Calculated properties

NiPt3Fe2 (P2/m, no. 10); PBE; density of states within about 0.2 eV of the Fermi level: 0.958 states/eV per atom; spin polarisation near the Fermi level: -55.35 %; largest spin moment on one atom: 2.998 μB
NbTaCN (Cm, no. 8), (010) surface plane, thickness t = 6.0 Å; PBE; density of states within about 0.2 eV of the Fermi level: 0.666 states/eV per atom
AgZr2 (I4/mmm, no. 139), (001) surface plane, thickness t = 11.9 Å; r2SCAN; density of states within about 0.2 eV of the Fermi level: 1.224 states/eV per atom
MoN (molybdenum mononitride) (P63/mmc, no. 194), (10-10) surface plane, thickness t = 7.4 Å; r2SCAN; density of states within about 0.2 eV of the Fermi level: 0.573 states/eV per atom